[HSE (33% exact exchange) defect energies in mass action] GaAs with 10^19 beryllium dopant atoms per cubic centimetre, synthesized at 875 °C with the anion share set to 0.45: decimal logarithm of the hole number density per cubic centimetre = 19.00, log10 of the compensating charge density in cm⁻³ = 13.67, μ − μ_sat = -0.465 eV